DFT results

| Formula | System | Method | Remark | Mean initial-state Zn 2p binding energy shift of 3 atoms at 3.1 Å from the defect centre, relative to the pristine crystal [eV] | Mean initial-state Se 3d binding energy shift of 3 atoms at 3.2 Å from the defect centre, relative to the pristine crystal [eV] | Mean initial-state Zn 2p binding energy shift of 5 atoms at 4.2 Å from the defect centre, relative to the pristine crystal [eV] | Mean initial-state Se 3d binding energy shift of 3 atoms at 4.9 Å from the defect centre, relative to the pristine crystal [eV] | Mean initial-state Zn 2p binding energy shift of 2 atoms at 5.2 Å from the defect centre, relative to the pristine crystal [eV] |
|---|---|---|---|---|---|---|---|---|
| sphalerite SeZn | Li-Cl pair (Li(Zn)–Cl(Se)), q = 0 | r²SCAN | such values missed their lab check, which had only other elements | 0.29 | -0.52 | -0.11 | 0.15 | -0.16 |